Computed values

formula, system, theory, remark, result
GeO₂ on (001) germanium, Ge atom (bonded to 1 H at 1.62 Å and 3 Ge at 2.44 Å; bonded to the added H; 3.9 Å into the Ge from the interface) at interstitial H (charge -1; 5.0 Å into the Ge from the interface) in a stack, HSE06 ΔSCF, atoms' shifts narrowly missed their lab check; one small model of the interface, Ge 2p chemical shift relative to the same atom in the absence of the defect -0.55 eV
wurtzite Al₀.₆₇Sc₀.₃₃N co-doped with Ca (8.33% of cation sites) and Ti (8.33% of cation sites), "stress-free, one quasi-random Al24Sc16Ti4Ca4N48 cell, uniform polarization reversal through the layered hexagonal structure", r2SCAN+rVV10, -, average anion displacement relative to the cations 0.942 Å; Z* of an anion averaged over its travel -3.12 e
N on Si's site with added H near the interface of SiO2 on Si0.75Ge0.25(001) strained to Si, 2.4 Å into the Si0.75Ge0.25 from interface 1, HSE06, one site in one model; includes a wider rearrangement of the stack; not checked against measurements, "energy gained by binding H, relative to interstitial H 8.3 Å into Si₀.₇₅Ge₀.₂₅, for EF at the Si₀.₇₅Ge₀.₂₅ valence-band edge 1.29 eV; H trapping energy relative to the H interstitial 8.3 Å into Si₀.₇₅Ge₀.₂₅ (positive = bound), EF at the gap center of Si₀.₇₅Ge₀.₂₅ 1.74 eV; H binding energy, interstitial reference 8.3 Å into the Si₀.₇₅Ge₀.₂₅ (positive = bound), n-type limit with EF at the Si₀.₇₅Ge₀.₂₅ CBM 1.24 eV"
m-HfO₂, "barium–tantalum defect pair (Ba_Hf–Ta_Hf), charge -2, spin 1/2, about C1 symmetry, nucleus: Hf with 7 O at 2.04 to 2.23 Å, 3.38 Å from the atom with the most spin", r2SCAN on HSE06 geometries, hardly checked against measurements for such a metal; the isotropic part lacks core polarization, ¹⁷⁷Hf isotropic hyperfine parameter a_iso 20.0 MHz; ¹⁷⁷Hf dipolar HFC A_dip (A∥ = A_iso + 2A_dip) -0.30 MHz